crystal; case; functional; remark; reactive adsorption energy from the gas (negative if exothermic) [eV]
AlMe2Cl adsorbed on Pt(111), with a quarter layer of O in fcc hollows (2×2); coverage 0.94 per nm², reacted: split into AlCH3Cl (on O and Pt) and CH3 (on O), 1 Al-C bond opened; rev-vdW-DF2; "not checked against measurements; counts from the monomer, though the vapour can be largely dimers; other products may be lower"; -3.26
BF3 adsorbed on Si-CH3-terminated a-SiO2 (4.1 Si-CH3 nm⁻²); coverage 0.69 per nm², reacted: split into BCH3F2 (with CH3 from the surface, unbound) and F (on Si), 1 B-F bond opened; r2SCAN+rVV10; "not checked against measurements; one small patch, and a learned potential made the glass; other products may be lower"; -0.86
AlMe3 adsorbed on bare CoSi2(111), ending in a Si-Co-Si trilayer; coverage 0.91 per nm², reacted: split into AlCH3 (on Co and Si) and 2 × CH3 (on Si), 2 Al-C bonds opened; r2SCAN+rVV10; "not checked against measurements; counts from the monomer, though the vapour can be largely dimers; other products may be lower"; -3.44
(2,4-dimethylpentadienyl)(ethylcyclopentadienyl)ruthenium adsorbed on bare θ-TaN(0001), ending in Ta; coverage 1.12 per nm², reacted: split into RuC10H15 (on Ta) and C4H5 (on Ta), 4 Ru-C, 1 C-H and 1 C-C bonds opened and 1 Ru-H bond formed; rev-vdW-DF2; "the same calculation in r2SCAN+rVV10 missed its lab check; the surface is metastable, as it has a lower form; other products may be lower"; -6.74
ZnMe2 adsorbed on bare wurtzite ZnO(10-10); coverage 0.75 per nm², reacted: split into ZnCH3 (on O) and CH3 (on Zn), 1 Zn-C bond opened; HSE06-D3//r2SCAN+rVV10; "not checked against measurements; other products may be lower"; -1.43
ClF3 adsorbed on Si(100)-(2×1), with one Cl on each dimer atom; coverage 0.85 per nm², reacted: split into Cl (on Si) and 3 × F (on Si), 3 Cl-F bonds opened; RPBE-D3//r2SCAN+rVV10; "not checked against measurements; other products may be lower"; -9.29
O2 adsorbed on Si0.5Ge0.5(100)-(2×1), with one H on each dimer atom; coverage 0.82 per nm², reacted: 2 of its O on 1 Si, inserted into a surface bond, and in the surface 1 Si-Si bond opened; rev-vdW-DF2//r2SCAN+rVV10; "not checked against measurements; one random arrangement of the alloy; other products may be lower"; -2.13
atomic F adsorbed on 4H-SiC(0001), with one H on each top Si atom; coverage 1.02 per nm², reacted: on 1 Si, H came loose from the slab, and in the surface 1 Si-H bond opened; RPBE-D3//r2SCAN+rVV10; "not checked against measurements; other products may be lower"; -2.59
AlMe3 adsorbed on bare β-Si3N4(0001); coverage 0.67 per nm², reacted: split into Al (on N) and 3 × CH3 (on Si), 3 Al-C bonds opened; r2SCAN+rVV10; "not checked against measurements; counts from the monomer, though the vapour can be largely dimers; the surface is metastable, as it has a lower form; other products may be lower"; -8.10
HCOOH on amorphous Al2O3 with 7.2 OH/nm²; coverage 0.90 per nm², reacted: split into CHO2 (on Al) and H (on O), 1 O-H bond opened; r2SCAN+rVV10; "not checked against measurements; one small patch, and a learned potential made the glass; the surface is metastable, as it has a lower form; other products may be lower"; -1.44
SiCl4 on unpassivated GaAs(110); coverage 0.74 per nm², reacted: split into SiCl3 (on As) and Cl (on Ga), 1 Si-Cl bond opened; r2SCAN+rVV10; "this method missed its lab check; other products may be lower"; -1.24
clean amorphous InGaZnO4 with adsorbed NF3; coverage 0.86 per nm², reacted: split into NO (with O from the surface, on O), F (on In and Zn) and 2 × F (on Ga), 3 F-N bonds opened; r2SCAN+rVV10; "not checked against measurements; one small patch, and a learned potential made the glass; other products may be lower"; -5.98